First-principles data

crystal & system & method & remark & effective coordination number of O & mean bond length of O [Å] \\
\hline
polar Pca2₁ Hf0.5Zr0.5O2 containing Gd on 6.25% of cation sites together with compensating O-site vacancies on 1.56% of O sites & in-plane lattice fixed to the polar phase's (001) plane at 0% biaxial strain, most stable orientation of this phase, one Hf15Zr15Gd2O63 special quasirandom structure & r2SCAN+rVV10 & - & 3.4 & 2.141 \\
lanthanum and niobium co-doped HfO2, monoclinic P21/c polymorph, 6.25% and 6.25% of cation sites respectively & zero pressure, one Hf28La2Nb2O64 SQS & r2SCAN+rVV10 & - & 3.3 & 2.129 \\
La/Ta co-doped tetragonal ZrO2 (P42/nmc) with 3.12% La and 3.12% Ta on the cation sites & zero pressure, one Zr30LaTaO64 SQS & r2SCAN+rVV10 & - & 3.2 & 2.150 \\
antipolar orthorhombic (Pbca) Hf0.5Zr0.5O2 with Ce on 9.38% of the cation sites & stress-free, one quasi-random Zr15Hf14Ce3O64 cell & r2SCAN+rVV10 & - & 3.4 & 2.152 \\
ZrO2:(Ga,Nb) in the polar Pca2₁ phase, on 6.25% and 6.25% of cation sites respectively & zero pressure, one Zr28Ga2Nb2O64 SQS & r2SCAN+rVV10 & - & 3.3 & 2.122 \\
charge-compensated Sc-doped tetragonal Hf0.5Zr0.5O2 (P42/nmc) with Sc on 6.25% of cation sites and vacancies on 1.56% of O sites & zero pressure, one Hf15Zr15Sc2O63 SQS & r2SCAN+rVV10 & - & 3.4 & 2.148 \\
antipolar orthorhombic (Pbca) ZrO2 with Y on 3.12% of the cation sites, Sc on 3.12% of the cation sites and compensating vacancies on 1.56% of the O sites & stress-free, one quasi-random Zr30YScO63 cell & r2SCAN+rVV10 & - & 3.4 & 2.147 \\
antipolar o-Hf0.5Zr0.5O2 (Pbca) with 6.25% La cation substitution compensated by 1.56% vacancies on the O sublattice & in-plane lattice fixed to the polar phase's (111) plane at -1% biaxial strain, most stable orientation of this phase, one Hf15Zr15La2O63 special quasirandom structure & r2SCAN+rVV10 & - & 3.4 & 2.137 \\
Sn-doped orthorhombic Pbcn Hf0.5Zr0.5O2 with 12.5% of cation sites doped & zero pressure, one Hf14Zr14Sn4O64 SQS & r2SCAN+rVV10 & - & 2.9 & 2.085 \\
polar orthorhombic (Pca21) Hf0.5Zr0.5O2 with Sc on 6.25% of the cation sites and compensating vacancies on 1.56% of the O sites & (111) film at -1% biaxial strain, one quasi-random Hf15Zr15Sc2O63 cell & r2SCAN+rVV10 & - & 3.4 & 2.128 \\
tetragonal (P42/nmc) Hf0.5Zr0.5O2 doped with 6.25 at.% Ti (cation basis) & in-plane lattice fixed to the polar phase's (111) plane at -1% biaxial strain, most stable orientation of this phase, one Hf15Zr15Ti2O64 special quasirandom structure & r2SCAN+rVV10 & the tetragonal cell is distorted, and is tetragonal only on average & 3.2 & 2.116 \\
antipolar orthorhombic (Pbca) Hf0.5Zr0.5O2 with Y on 6.25% of the cation sites and compensating vacancies on 1.56% of the O sites & stress-free, one quasi-random Hf15Zr15Y2O63 cell & r2SCAN+rVV10 & - & 3.4 & 2.142 \\
charge-compensated Sc-doped tetragonal Hf0.5Zr0.5O2 (P42/nmc) with Sc on 12.5% of cation sites and vacancies on 3.12% of O sites & in-plane lattice fixed to the polar phase's (001) plane at -2% biaxial strain, most stable orientation of this phase, one Hf14Zr14Sc4O62 special quasirandom structure & r2SCAN+rVV10 & - & 3.5 & 2.144 \\
charge-compensated Eu-doped tetragonal Hf0.5Zr0.5O2 (P42/nmc) with Eu on 18.8% of cation sites and vacancies on 4.69% of O sites & zero pressure, one Hf13Zr13Eu6O61 SQS & r2SCAN+rVV10 & the tetragonal cell is distorted, and is tetragonal only on average; nearer to cubic than to tetragonal & 3.5 & 2.171 \\
La/Ta co-doped tetragonal HfO2 (P42/nmc) with 6.25% La and 6.25% Ta on the cation sites & in-plane lattice fixed to the polar phase's (001) plane at 0% biaxial strain, most stable orientation of this phase, one Hf28La2Ta2O64 special quasirandom structure & r2SCAN+rVV10 & the tetragonal cell is distorted, and is tetragonal only on average & 3.1 & 2.122 \\
tetragonal (P42/nmc) Hf0.25Zr0.75O2 doped with 3.12 at.% Ge (cation basis) & zero pressure, one Zr24Hf7GeO64 SQS & r2SCAN+rVV10 & - & 3.2 & 2.127 \\